Computed values

SrMg3PbN4 (strontium magnesium lead nitride) in #1, Cm ordering, 36% unlike pairs by RPA@r2SCAN (remark: doubtful: a label or description may not fit the structure that was computed) -> ΔE relative to the Cm ordered structure (46% unlike pairs) -0.134 meV/atom
Hg2Zn3Se2STe2 in P1, P1 order with 59% unlike pairs by PBE0 (remark: doubtful: it includes the strain energy of another functional's geometry) -> ΔE relative to the Cm ordered structure (46% unlike pairs) 1.443 meV/atom
ordered PtSSe0.5Te0.5 in #1, P1 ordering, 50% unlike pairs by PET-OMAD-S (machine-learned potential) (remark: doubtful: it includes the strain energy of another functional's geometry) -> ΔE relative to the Cm ordered structure (46% unlike pairs) 4.477 meV/atom
Mg2CuInSe4 (magnesium copper indium selenide) in #1, P1 ordering, 54% unlike pairs by r²SCAN -> ΔE relative to the Cm ordered structure (46% unlike pairs) 17.18 meV/atom